DFT results

1. RbIBr3 in Pmmn, No. 59: r²SCAN+rVV10 states at the Fermi level 0.098 per eV per atom
2. HfAuZn2 in Cmcm: DFT (r2SCAN) states at the Fermi level 0.57 per eV per atom
3. ZnCuPdTi in F-43m, No. 216: DFT (r2SCAN) states at the Fermi level 0.78 per eV per atom
4. Sc6Co2Sn in Immm: DFT (r2SCAN) states at the Fermi level 0.55 per eV per atom
5. Ga3OsSc4 in P4/mmm, No. 123: DFT (r2SCAN) states at the Fermi level 0.33 per eV per atom
6. OsAc3Li2O9 in P-3m1, No. 164: DFT (r2SCAN) states at the Fermi level 0.29 per eV per atom
7. Rb4CePa3O12 in Im-3m: DFT (r2SCAN) states at the Fermi level 0.39 per eV per atom
8. Cu6YLa2 in P6/mmm, No. 191: DFT (r2SCAN) states at the Fermi level 0.62 per eV per atom